DFT results

HSE06 gives Cl₄GaLi (P2₁/c, #14) a calculated band gap of 6.00 eV.

HSE06 predicts that ClMoN (C2/m, #12) has a calculated band gap of 0.00 eV.

r2SCAN+rVV10 predicts that B2TeSe4 (I4/m) has a calculated band gap of 1.31 eV.

r2SCAN+rVV10 gives CrCsF₆ (R3̄, #148) a calculated band gap of 0.52 eV.

r2SCAN+rVV10 predicts that InKSnTe₄ (I222, #23) has a calculated band gap of 0.72 eV.

HSE06 gives H₆Mg₂Os (Fm3̄m, #225) a calculated band gap of 4.66 eV.

DD-RSH-CAM with spin-orbit coupling gives chalcopyrite InLiTe₂ a calculated band gap of 2.44 eV. In the lab, InLiTe2 (I-42d) shows a band gap of 1.46 eV (chalcopyrite).

DD-RSH-CAM with spin-orbit coupling gives InGaTeO6 (P312) a calculated band gap of 4.92 eV.